Calculated properties

formula, space group, functional, modulus of rigidity (G) [GPa], Young's modulus E [GPa], observed
TiV3O9, C2/m, r2SCAN+U, 58, 154, -
WC-type NNb, -, DFT-PBEsol, 227, 556, "NNb (phase not stated): shear modulus = 156 GPa (isotropic average); NNb (ε, hexagonal, P63/mmc): Young's modulus = 480 GPa"
Ag2InGaO4, C2/m, DFT-r2SCAN, 39, 106, -
zirconium copper antimonide Zr2CuSb3, P-4m2, DFT-PBEsol, 51, 130, -
terbium tin germanide TbSnGe, Cmcm, DFT-r2SCAN, 46, 114, -
intermetallic VMnCoGa, P-43m, DFT-r2SCAN, 97, 217, -
Ta2Si, I4/mcm, DFT-r2SCAN, 125, 317, -
niobium silicide NbSi, Cmcm, r2SCAN+rVV10, 109, 277, -
strontium magnesium oxide SrMg3O4, Pm-3m, DFT-r2SCAN, 93, 226, -
P2S6Sn, R3, r2SCAN+rVV10, 17, 42, -
ZrSi2-type HfSi2, -, DFT-PBEsol, 102, 247, -
Ba2CaAs2, P21/c, r2SCAN+rVV10, 14, 36, -
ferroelectric Bi2O9SrTa2, -, DFT-r2SCAN, 69, 163, -
mercury platinum sulfide HgPt2S3, R-3m, r2SCAN+rVV10, 11, 30, -
intermetallic NiCuBi2, P-3m1, DFT-r2SCAN, 35, 93, -
HfSn2O6, Pnnm, DFT-r2SCAN, 102, 263, -